Simulation summary

At the r²SCAN level, an unsupported 0.63-nm-thick nanosheet with (100) faces, made of cubic molybdenum (Mo) (space group Im-3m) (slab of 4 atomic layers, ordered H adlayer (10.1 atoms/nm²) on the top surface, 300 K, transport along [001]) (remark: not checked against measurements) shows a ballistic conductance per unit width of 8.82 G₀/nm, a Sharvin conductance per unit area of 1.08 ×10¹⁵ S/m², a Sharvin conductance per unit area relative to the bulk value of 0.880 and a conductivity ratio σ/σ_bulk assuming equal, constant relaxation times of 0.531.